DFT results

crystal, symmetry, system, theory, remark, result
Hf4Zr3C3N4, "Cm, No. 8", "B substituting for C (site 2 of 3), 1 in every 9 substituted", HSE03, -, electronic DOS in a window of about ±0.4 eV centered on the Fermi energy 0.207 states/eV per atom
TiNb2Ru6Al3, "I4/mmm, No. 139", "neutral Ru vacancy (next to 4 Al and 4 Nb), supercell size: 24 atoms", HSE06, -, electronic DOS in a window of about ±0.4 eV centered on the Fermi energy 0.245 states/eV per atom
Ca2Cu3Ga2, "C2/m, No. 12", "Sn substituting for Ga, 1 in every 8 substituted", r2SCAN, -, electronic DOS in a window of about ±0.4 eV centered on the Fermi energy 0.417 states/eV per atom
Ti2NbPd8, "C2/m, No. 12", -, PBEsol, -, electronic DOS in a window of about ±0.4 eV centered on the Fermi energy 0.583 states/eV per atom; Hill shear modulus 74.71 GPa; E_Hill 199.4 GPa; VRH Poisson's ratio 0.335; longitudinal sound velocity v_l (polycrystalline) 5.331 km/s; polycrystalline shear wave velocity 2.658 km/s
Ca2Zn6Si3, "P31m, No. 157", "neutral Zn vacancy (4-fold site), supercell size: 33 atoms", r2SCAN, -, electronic DOS in a window of about ±0.4 eV centered on the Fermi energy 0.250 states/eV per atom
Y2Ir6B, "Fm-3m, No. 225", -, r2SCAN, -, electronic DOS in a window of about ±0.4 eV centered on the Fermi energy 0.463 states/eV per atom; Hill shear modulus 124.0 GPa; E_Hill 317.1 GPa; elastic stiffness coefficient c11 386.8 GPa; elastic stiffness coefficient c12 164.8 GPa; elastic stiffness coefficient c44 133.5 GPa
LaY4Ag, P4/mmm, -, mBEEF, -, electronic DOS in a window of about ±0.4 eV centered on the Fermi energy 1.433 states/eV per atom
Ca2Zn4InGa3, "C222, No. 21", "Li substituting for Zn (site 1 of 3), 1 in every 12 substituted", r2SCAN, -, electronic DOS in a window of about ±0.4 eV centered on the Fermi energy 0.339 states/eV per atom
MgLa7, "Fm-3m, No. 225", "neutral La vacancy (next to 12 La), supercell size: 32 atoms", r²SCAN+SOC, -, electronic DOS in a window of about ±0.4 eV centered on the Fermi energy 1.293 states/eV per atom
TiCrIr6, "P-6m2, No. 187", "Fe substituting for Ir (site 2 of 2), 1 in every 18 substituted", v2-sregTM, -, electronic DOS in a window of about ±0.4 eV centered on the Fermi energy 0.678 states/eV per atom; spin polarization around the Fermi energy 3.37 %; net magnetic moment of the simulation cell (spin only) 3.91 Bohr magnetons; largest local magnetic moment (spin contribution) 2.548 Bohr magnetons
Hf2GaAl3, R-3m, -, r2SCAN, -, electronic DOS in a window of about ±0.4 eV centered on the Fermi energy 0.321 states/eV per atom
AgInSeTe, "R3m, No. 160", -, SG4, -, electronic DOS in a window of about ±0.4 eV centered on the Fermi energy 0.288 states/eV per atom
Ba3Hf2InO9, "P-3m1, No. 164", "Sr substituting for Ba (site 1 of 2), 1 in every 6 substituted", HSE12, -, electronic DOS in a window of about ±0.4 eV centered on the Fermi energy 0.570 states/eV per atom
fluorite plutonium dioxide, -, "Cl substituting for O, 1 in every 16 substituted", PBEsol, doubtful, electronic DOS in a window of about ±0.4 eV centered on the Fermi energy 1.217 states/eV per atom; spin polarization around the Fermi energy 100 %
IrRhSn, Pnma, -, PBEsol, -, electronic DOS in a window of about ±0.4 eV centered on the Fermi energy 0.650 states/eV per atom; Hill shear modulus 77.22 GPa; E_Hill 208.0 GPa; energy relative to the composition-weighted average of Rh2Sn and Ir2Sn in their Pnma forms 4.565 meV atom⁻¹; VRH Poisson's ratio 0.347; longitudinal sound velocity v_l (polycrystalline) 4.746 km/s
LaRhAl11, P-1, "neutral Al vacancy (next to 9 Al, 2 La and 1 Rh), 26-atom cell", vdW-DF-cx, -, electronic DOS in a window of about ±0.4 eV centered on the Fermi energy 0.413 states/eV per atom